{"compound": "tantalum diboride", "space_group": "P6/mmm", "system": "single additional Fe atom, having taken the site of one B, which it pushed off", "method": "r²SCAN", "magnetic moment of Fe [μB]": 0, "relaxation volume [Å³]": 17.5, "shortest Fe-B distance [Å]": 1.90}
{"compound": "IrAl", "space_group": "Pm3̄m", "system": "Fe_Ir", "method": "RPBE on r2SCAN geometries", "magnetic moment of Fe [μB]": 0.65}
{"compound": "hafnium diboride", "space_group": "P6/mmm", "system": "single additional Fe atom, having taken the site of one B, which it pushed off", "method": "r²SCAN", "magnetic moment of Fe [μB]": 0.89, "relaxation volume [Å³]": 22.3, "shortest Fe-B distance [Å]": 1.91}
{"compound": "tantalum hemicarbide", "space_group": "P3̄m1", "system": "iron diffusion via vacancies, on Ta's site, paired with a vacancy of Ta", "method": "optB86b-vdW on r2SCAN geometries", "magnetic moment of Fe (in the lowest state) [μB]": 1.94}
{"compound": "zirconium", "space_group": "P6₃/mmc", "system": "iron diffusion via vacancies, on Zr's site, paired with a vacancy of Zr", "method": "r²SCAN", "magnetic moment of Fe (at the transition state) [μB]": 2.91, "relaxation volume (at the transition state) [Å³]": -18.9, "shortest Fe-Zr distance (at the transition state) [Å]": 2.64}
{"compound": "tungsten mononitride", "space_group": "Pm3̄m", "system": "iron hopping between interstitial positions", "method": "PBEsol on r2SCAN geometries", "magnetic moment of Fe (at the transition state) [μB]": 0}
{"compound": "zirconium carbide", "space_group": "Fm3̄m", "system": "iron diffusion via vacancies, on C's site, paired with a vacancy of C", "method": "r²SCAN", "magnetic moment of Fe (in the lowest state) [μB]": 2.39, "relaxation volume (in the lowest state) [Å³]": 12.9, "shortest Fe-Zr distance (in the lowest state) [Å]": 2.46}